Calculated properties

Task: estimate the r2SCAN meta-GGA result for the Mg-Ag-Zn compound MgAg$_6$Zn$_5$ (Immm).
Answer: elastic constant C$_{11}$ 161 GPa, elastic constant C$_{12}$ 94.2 GPa, elastic constant C$_{13}$ 43.3 GPa, elastic constant C$_{22}$ 104 GPa, elastic constant C$_{23}$ 97.4 GPa and elastic constant C$_{33}$ 161 GPa

Task: estimate the r2SCAN meta-GGA result for lanthanum silver sulfide (LaAg$_3$S$_3$) (R$\bar{3}$).
Answer: elastic constant C$_{11}$ 90.1 GPa, elastic constant C$_{12}$ 45.6 GPa, elastic constant C$_{13}$ 41.5 GPa, elastic constant C$_{33}$ 90.8 GPa, elastic constant C$_{44}$ 20.2 GPa and elastic constant C$_{14}$ 0.3 GPa

Q: What does r2SCAN+rVV10 give for alpha-bismuth monobromide?
A: The elastic constant C$_{44}$ is 4.3 GPa, the elastic constant C$_{55}$ is 8.4 GPa, the elastic constant C$_{66}$ is 16.4 GPa, the elastic constant C$_{15}$ is 0.3 GPa, the elastic constant C$_{25}$ is 1.1 GPa and the elastic constant C$_{35}$ is 1.6 GPa.

Task: estimate the r2SCAN+U result for magnesium cobalt oxide (Mg$_2$Co$_3$O$_8$) (P$\bar{1}$).
Answer: elastic constant C$_{44}$ 32.0 GPa, elastic constant C$_{55}$ 38.4 GPa, elastic constant C$_{66}$ 101 GPa, elastic constant C$_{14}$ 2.6 GPa, elastic constant C$_{15}$ 8.7 GPa and elastic constant C$_{16}$ -5.9 GPa

Task: estimate the r2SCAN meta-GGA result for gallium molybdenum sulfide (GaMo$_4$S$_8$) (R3m).
Answer: elastic constant C$_{11}$ 178 GPa, elastic constant C$_{12}$ 62.5 GPa, elastic constant C$_{13}$ 53.8 GPa, elastic constant C$_{33}$ 183 GPa, elastic constant C$_{44}$ 50.0 GPa and elastic constant C$_{14}$ 4.3 GPa

Task: estimate the r2SCAN meta-GGA result for Zn2MnPd2O8 (C2/m).
Answer: elastic constant C$_{46}$ -19.1 GPa

Task: estimate the r2SCAN meta-GGA result for ZrRh2 (Pnma).
Answer: elastic constant C$_{11}$ 319 GPa, elastic constant C$_{12}$ 156 GPa, elastic constant C$_{13}$ 137 GPa, elastic constant C$_{22}$ 262 GPa, elastic constant C$_{23}$ 183 GPa and elastic constant C$_{33}$ 291 GPa

Task: estimate the r2SCAN meta-GGA result for the Y-Hf-Pt compound YHfPt$_6$ (P4/mmm).
Answer: elastic constant C$_{11}$ 303 GPa, elastic constant C$_{12}$ 170 GPa, elastic constant C$_{13}$ 169 GPa, elastic constant C$_{33}$ 300 GPa, elastic constant C$_{44}$ 113 GPa and elastic constant C$_{66}$ 117 GPa

Q: What does r2SCAN+U give for olivine-type lithium cobalt phosphate?
A: The elastic constant C$_{11}$ is 161 GPa, the elastic constant C$_{12}$ is 73.9 GPa, the elastic constant C$_{13}$ is 62.3 GPa, the elastic constant C$_{22}$ is 192 GPa, the elastic constant C$_{23}$ is 49.7 GPa and the elastic constant C$_{33}$ is 205 GPa.

Task: estimate the r2SCAN meta-GGA result for Be$_2$PN$_3$ (Cmc2$_1$).
Answer: elastic constant C$_{11}$ 507 GPa, elastic constant C$_{12}$ 104 GPa, elastic constant C$_{13}$ 68.8 GPa, elastic constant C$_{22}$ 501 GPa, elastic constant C$_{23}$ 72.0 GPa and elastic constant C$_{33}$ 586 GPa

Q: What does r2SCAN meta-GGA give for calcium lanthanum palladium germanide (CaLaPdGe$_2$) (C2/m)?
A: The elastic constant C$_{46}$ is 0.8 GPa.

Q: What does r2SCAN meta-GGA give for iron cobalt germanide (FeCo$_2$Ge$_4$) (C2/m)?
A: The elastic constant C$_{11}$ is 248 GPa, the elastic constant C$_{12}$ is 74.4 GPa, the elastic constant C$_{13}$ is 56.5 GPa, the elastic constant C$_{22}$ is 197 GPa, the elastic constant C$_{23}$ is 80.6 GPa and the elastic constant C$_{33}$ is 268 GPa.

Task: estimate the r2SCAN meta-GGA result for CsRhF4 (P-1).
Answer: elastic constant C$_{24}$ 2.7 GPa, elastic constant C$_{25}$ -1.7 GPa, elastic constant C$_{26}$ 1.4 GPa, elastic constant C$_{34}$ 5.3 GPa, elastic constant C$_{35}$ 1.3 GPa and elastic constant C$_{36}$ 1.7 GPa

Task: estimate the r2SCAN+rVV10 result for barium lanthanum selenide (BaLa$_4$Se$_5$) (C2/m).
Answer: elastic constant C$_{11}$ 97.2 GPa, elastic constant C$_{12}$ 63.4 GPa, elastic constant C$_{13}$ 42.4 GPa, elastic constant C$_{22}$ 111 GPa, elastic constant C$_{23}$ 27.4 GPa and elastic constant C$_{33}$ 129 GPa

Q: What does r2SCAN meta-GGA give for Ag3GeSe2S2 (C2)?
A: The elastic constant C$_{46}$ is -0.7 GPa.

Task: estimate the r2SCAN meta-GGA result for lanthanum copper oxide (La$_2$Cu$_2$O$_5$) (P$\bar{1}$).
Answer: elastic constant C$_{45}$ -2.9 GPa, elastic constant C$_{46}$ 7.0 GPa and elastic constant C$_{56}$ -2.5 GPa

Q: What does r2SCAN meta-GGA give for α-lead orthovanadate (C2)?
A: The elastic constant C$_{11}$ is 81.3 GPa, the elastic constant C$_{12}$ is 21.0 GPa, the elastic constant C$_{13}$ is 20.8 GPa, the elastic constant C$_{22}$ is 52.2 GPa, the elastic constant C$_{23}$ is 23.9 GPa and the elastic constant C$_{33}$ is 88.6 GPa.

Task: estimate the r2SCAN meta-GGA result for BeAl2O4 (Pnma).
Answer: elastic constant C$_{44}$ 149 GPa, elastic constant C$_{55}$ 155 GPa and elastic constant C$_{66}$ 148 GPa

Q: What does r2SCAN meta-GGA give for the La-Mg-Ru-Cu compound La$_2$Mg$_4$RuCu (Amm2)?
A: The elastic constant C$_{44}$ is 22.3 GPa, the elastic constant C$_{55}$ is 29.5 GPa and the elastic constant C$_{66}$ is 43.1 GPa.

Q: What does r2SCAN meta-GGA give for the Ag-Zn compound Ag$_7$Zn (Fm$\bar{3}$m)?
A: The elastic constant C$_{11}$ is 122 GPa, the elastic constant C$_{12}$ is 95.4 GPa and the elastic constant C$_{44}$ is 44.0 GPa.

Task: estimate the r2SCAN meta-GGA result for the Ba-Pt-In compound Ba$_2$Pt$_2$In (C2/c).
Answer: elastic constant C$_{46}$ 3.4 GPa

Q: What does r2SCAN meta-GGA give for zinc indate (Pnma)?
A: The elastic constant C$_{44}$ is 14.2 GPa, the elastic constant C$_{55}$ is 57.7 GPa and the elastic constant C$_{66}$ is 42.7 GPa.

Q: What does r2SCAN meta-GGA give for SrMg2FeH8 (P-3m1)?
A: The elastic constant C$_{11}$ is 136 GPa, the elastic constant C$_{12}$ is 23.9 GPa, the elastic constant C$_{13}$ is 24.6 GPa, the elastic constant C$_{33}$ is 103 GPa, the elastic constant C$_{44}$ is 43.7 GPa and the elastic constant C$_{14}$ is -2.1 GPa.

Q: What does r2SCAN+U give for manganese chromium niobium oxide (Mn$_3$Cr$_3$Nb$_2$O$_{16}$) (P1)?
A: The elastic constant C$_{11}$ is 261 GPa, the elastic constant C$_{12}$ is 81.7 GPa, the elastic constant C$_{13}$ is 81.7 GPa, the elastic constant C$_{22}$ is 251 GPa, the elastic constant C$_{23}$ is 79.5 GPa and the elastic constant C$_{33}$ is 197 GPa.